Computed values

tetragonal Hf2GeSiO8 in I-4, no. 82 / GGA-PBE / conduction-band effective mass 1.26 m0
HgMg3S2Te2 in P1 / GGA-PBEsol / conduction-band effective mass 0.15 m0
trigonal Sc3YIn2Al3N9 in P31m, no. 157 / GGA-PBEsol / conduction-band effective mass 0.50 m0
monoclinic WMoS3Se in Pm, no. 6, atomically thin sheet, 2-layer stack / DFT-LDA (remark: doubtful) / conduction-band effective mass 0.49 m0
monoclinic Cs2H4AsPO8 in Pm, no. 6 / AM05 / conduction-band effective mass 0.59 m0
triclinic InGa2Al3As4P2 in P1, no. 1 / GGA-PBEsol / conduction-band effective mass 0.09 m0
ZnSn3O4 in I4mm / PBE+D3(BJ)+U / conduction-band effective mass 0.33 m0
PbSbAsO6 in P312 / r²SCAN / conduction-band effective mass 0.38 m0
monoclinic ordered MoS1.5Se0.5 in P2_1/m, no. 11, atomically thin sheet, 1L nanosheet / rev-vdW-DF2 / conduction-band effective mass 0.53 m0
rhombohedral Cu3TaSeS3 in R3m, no. 160 / rev-vdW-DF2 / conduction-band effective mass 1.18 m0
Pb8Se5S3, sheet / optB88-vdW / conduction-band effective mass 0.15 m0
monoclinic GaAl5As2P4 in Pm, no. 6 / DFT-LDA (remark: doubtful) / conduction-band effective mass 0.33 m0